Computed values

We ran HSE06 on r²SCAN geometries on a Ga atom (neighbours O at 1.87, 1.91 and 1.95 Å; nearest metal Ga at 3.17 Å; 1.51 Å from the defect) with the most spin in its sphere at an O vacancy (charge +1; the missing O was bonded to 2 Ga and 1 Zn; nearest metals Ga at 1.5 Å, Zn at 2.3 Å, Ga at 2.4 Å, Ga at 3.0 Å and Ga at 3.1 Å) in amorphous Ga-Zn mixed oxide with a molar Ga-to-Zn ratio of 2:1 (remark: not checked against measurements; a learned potential made the glass; this method's Ga and In couplings were 30 to 70% too small in two measured radicals; the isotropic part lacks core polarization; this form is never the stable one in HSE06) and found that its a_iso for ⁶⁹Ga is 3239 MHz, its ⁶⁹Ga hyperfine tensor principal component with the smallest absolute value is 3166 MHz, its ⁶⁹Ga hyperfine coupling Ayy (intermediate-magnitude principal value) is 3167 MHz and its ⁶⁹Ga hyperfine tensor eigenvalue of greatest magnitude is 3384 MHz.

We ran HSE06 ΔSCF on r²SCAN geometries on the N_{S}-N_{S} complex in 2H-S2W in P6_3/mmc (2H polytype, at the measured lattice, charge 0, atom: S with 3 W at 2.42 to 2.45 Å and 1 N at 2.71 Å, 2.7 Å from the defect) (remark: such values missed their lab check, which had only other elements) and found that its ΔEB(S 2p) relative to the perfect crystal is -0.30 eV.

We ran r²SCAN+rVV10 on the ligand transfer O* + SiF4 → O-SiF3* + F*, which hands F to a top Ga atom (originally bonded to 3 O) on bare β-Ga2O3(010) (1.37 nm² cell) (remark: not checked against measurements; a higher saddle may lie on the way; the saddle covers only a later part of the step; the surface is metastable, as it has a lower form) and found that its intrinsic barrier from the adsorbed state is 0.16 eV and its ETS − E_separated reactants is -1.97 eV.

When the point defect Li_{i} in NTa2 in P-31m is calculated with optB86b-vdW on r²SCAN geometries (remark: not checked against measurements), the solution energy of Li relative to bulk Li is 3.99 eV.